According to optB88-vdW//r2SCAN+rVV10, MoCl5 adsorbed on hydroxylated wurtzite ZnO(0001), with 5.6 bridging OH per nm² (1.08 nm² cell) (remark: not checked against measurements; includes a rearrangement of the surface; the polar slab has an unscreened field) has an E_ads of the molecule (negative = bound) of -4.54 eV.
At the transition-state theory on HSE06-D3(BJ)//r2SCAN+rVV10 level, (cyclopentadienyl)tris(dimethylamido)hafnium adsorbed on a full inhibitor layer of octylphosphonic acid (bound by OctPO3H2 + OH* → PC8H17O3* + H* + H2O; 5.0 per nm²), less one molecule per cell, on amorphous HfO2 with 6.7 OH per nm² (1.19 nm² cell, gas at 10 Pa) (remark: not checked against measurements; one patch of a glass that a learned potential made; the reference layer relaxed to a lower form; with estimated vibrations) shows a base-10 logarithm of the equilibrium fractional coverage of the intact adsorbate at 250 °C, without reactions of -9.0.
According to transition-state theory on rev-vdW-DF2//r2SCAN+rVV10, the reaction MoOCl4 → MoOCl4 (which only trades Cl with the surface, and is left with no bond to it) on Si(100)-(2×1), with one Cl on each dimer atom (1.18 nm² cell, gas at 10 Pa) (remark: this method missed its lab check on sticking probabilities; the saddle covers only part of the step) has an Arrhenius activation energy at 250 °C, relative to the adsorbed state of 0.94 eV, a log10 of the rate constant from the adsorbed state in s⁻¹ at 250 °C of 2.7 and a log10(r_fwd / s⁻¹) per site at 250 °C, reverse reaction neglected of -7.0.
According to RPBE//r2SCAN+rVV10, the reaction Ru(dmpd)2 → Ru(dmpd)* + dmpd* (Ru(dmpd)2 = bis(2,4-dimethylpentadienyl)ruthenium) on bare Cu(111) (1.48 nm² cell) (remark: not checked against measurements) has an E(adsorbed products) − E(separated reactants) of 1.69 eV.
At the rev-vdW-DF2//r2SCAN+rVV10 level, the reaction Hf(NMe2)4 → Hf(NMe2)3* + NMe2* (Hf(NMe2)4 = tetrakis(dimethylamido)hafnium) on clean TiC(100) surface (simulation cell cross-section 1.21 nm²) (remark: not checked against measurements) shows a reaction energy from the separated reactants to the adsorbed products, with the surface annealed of -2.02 eV.
At the transition-state theory on rev-vdW-DF2//r2SCAN+rVV10 level, the reaction 2 PC6H6O3* → PC6H6O2* + PC6H5O3* + HO* at a full inhibitor layer of phenylphosphonic acid (bound by PhPO3H2 → PC6H6O3* + ½ H2; 4.5 per nm²) on clean TiN(100) surface (simulation cell cross-section 1.78 nm²) (remark: r2SCAN+rVV10 missed its lab check on layers' densities and losses; a higher saddle may lie on the way; other bonds change too; the products may lie far above their lowest places; with estimated vibrations) shows a log10 of the rate constant of the reverse reaction in s⁻¹ at 250 °C of 9.4.
According to r2SCAN+rVV10, the reaction MoO2Cl2 → MoOCl2* + O* at a full inhibitor layer of aniline (bound by aniline → C6H6N* + ½ H2; 3.5 per nm²) on (110)-oriented W with a (2×1) superstructure of O in threefold hollows (one O per two surface W atoms) (simulation cell cross-section 1.70 nm²) (remark: not checked against measurements; the top may be a constrained point on the way into the layer) has a transition-state energy relative to the separated reactants of 0.17 eV and a shift of the transition-state energy by the inhibitor, inhibited less uninhibited surface, each at its best site of 2.40 eV.
According to r2SCAN+rVV10, the reaction Ge-H* + HfCl4 → Ge-HfCl3* + HCl on germanium (100) surface, 2×1 dimer reconstruction, with one hydrogen atom on each dimer atom (simulation cell cross-section 1.28 nm²) (remark: this method missed its lab check on barriers) has an ETS − EIS, with the adsorbed state as initial state (IS) of 1.48 eV and a transition-state energy relative to the separated reactants of 0.93 eV.
At the transition-state theory on HSE06-D3(BJ)//r2SCAN+rVV10 level, the reaction [C8H19O3P]* + Mo(CO)6 → [C8H19O3P]Mo(CO)5* + CO at a full inhibitor layer of octylphosphonic acid (bound by OctPO3H2 → OctPO3H2*; 4.5 per nm²) on amorphous Al2O3 with 7.2 OH per 100 Å² of surface (in-plane cell area 1.11 nm², pressure of the gas 10 Pa) (remark: not checked against measurements; from a constrained structure, not a true saddle; one patch of a glass that a learned potential made; the final products' energy is unknown; the reference layer relaxed to a lower form; the slab has a lower form; with estimated vibrations) shows a log10 of the site-normalized net reaction rate in s⁻¹ at 150 °C, with competing channels neglected of -61.9, a log10 of the site-normalized net reaction rate in s⁻¹ at 250 °C, with competing channels neglected of -50.1 and a log10 of the site-normalized net reaction rate in s⁻¹ at 350 °C, with competing channels neglected of -42.1.
According to transition-state theory on ωB97M-V//r2SCAN+rVV10, the reaction Mo(cht)(CO)2* + H2 → Mo(cht)(CO)2(H2) (which leaves the surface) on AlN(0001), with NH2 on three in four of the top Al atoms and NH3 on the rest, carrying the product of Mo(cht)(CO)3 → Mo(cht)(CO)2* + CO (in-plane cell area 1.00 nm², pressure of the gas 10 Pa) (remark: not checked against measurements; a higher saddle may lie on the way; an unconfirmed saddle; the polar slab has an unscreened field) has a log10 of the site-normalized net reaction rate in s⁻¹ at 150 °C, with competing channels neglected of -3.7, a log10 of the site-normalized net reaction rate in s⁻¹ at 250 °C, with competing channels neglected of -2.2, a log10 of the site-normalized net reaction rate in s⁻¹ at 350 °C, with competing channels neglected of -1.1 and a log10 of the site-normalized net reaction rate in s⁻¹ at 450 °C, with competing channels neglected of -0.4.
According to transition-state theory on r2SCAN+rVV10, the reaction Hf(MeCp)2Me2 → Hf(MeCp)2Me* + Me* (Hf(MeCp)2Me2 = dimethylbis(methylcyclopentadienyl)hafnium) on native oxide of molybdenum, modeled as amorphous MoO3 with 4.1 OH per nm² (in-plane cell area 1.46 nm², pressure of the gas 10 Pa) (remark: this method missed its lab check on sticking probabilities; an upper limit; from a constrained structure, not a true saddle; one patch of a glass that a learned potential made; with estimated vibrations) has a log10(A / s⁻¹) for the reaction from the adsorbed state at 250 °C of 12.0 and a log10 of the rate constant from the adsorbed state in s⁻¹ at 250 °C of 2.7.
At the transition-state theory on r2SCAN+rVV10 level, the reaction MoCl5 → MoCl5* (between the inhibitors) at a full inhibitor layer of hexanethiol (bound by HexSH → C6H13S* + ½ H2; 5.9 per nm²), less one molecule per cell, on bare Mo(110) (1.54 nm² cell, gas at 10 Pa) (remark: not checked against measurements; from a constrained structure, not a true saddle; the adsorbed precursor is ionized, so this holds only at about one per cell; the inhibitors move aside, over an unknown barrier; the reference layer relaxed to a lower form; the top may be a constrained point on the way into the layer; with estimated vibrations) shows an Arrhenius activation energy at 400 °C, relative to the adsorbed state of 0.65 eV, a log10(A / s⁻¹) for the reaction from the adsorbed state at 400 °C of 12.2 and a log10 of the rate constant from the adsorbed state in s⁻¹ at 400 °C of 7.3.
At the r2SCAN+rVV10 level, the reaction Ru(CO)3(chd·H)* + H2 → RuH(CO)3(chd·H)* + H* (with that H on an atom that held the fragment) on amorphous TiO2 with 4.1 OH per nm², carrying the product of O-H* + Ru(chd)(CO)3 → O-Ru(CO)3(chd·H)* (simulation cell cross-section 1.46 nm²) (remark: not checked against measurements; one patch of a glass that a learned potential made; the saddle may be that of another motion) shows an ETS − EIS, with the adsorbed state as initial state (IS) of 1.24 eV and a transition-state energy relative to the separated reactants of 1.10 eV.
At the transition-state theory on r2SCAN+rVV10 level, the reaction Si(NCO)4 → Si(NCO)3* + NCO* at a full inhibitor layer of (dimethylamino)trimethylsilane (bound by SiMe3(NMe2) → SiC5H14N* + ½ H2; 1.9 per nm²), less one molecule per cell, on bare Ru(0001) (1.57 nm² cell, gas at 10 Pa) (remark: not checked against measurements; an unconfirmed saddle; the product can fall back, so it assumes a further step that takes 1 s; with estimated vibrations) shows a log10 of the site-normalized net reaction rate in s⁻¹ at 150 °C, with competing channels neglected of -11.8, a log10 of the site-normalized net reaction rate in s⁻¹ at 250 °C, with competing channels neglected of -9.2 and a log10 of the site-normalized net reaction rate in s⁻¹ at 350 °C, with competing channels neglected of -7.5.
According to r2SCAN+rVV10, Mo(CO)6 adsorbed on bare (0001) face of cobalt (simulation cell cross-section 0.84 nm²) (remark: a lower, reacted state exists) has a change in the cell's dipole moment on adsorption (positive if its positive end points outward) of -0.05 e Å, an adsorption-induced work function change of 0.11 eV and a zero-point energy (ZPE) contribution to the adsorption energy of -0.08 eV.
At the r2SCAN+rVV10 level, a full inhibitor layer of 3-hexyne (bound by hexyne → C6H9* + ½ H2) on clean c-TaN(100), distorted (surface cell area 1.54 nm², 3.2 molecules nm⁻²) (remark: this method missed its lab check on layers' densities and losses; its electronic state is in doubt) shows a total reaction energy of the layer divided by its number of molecules of -2.18 eV.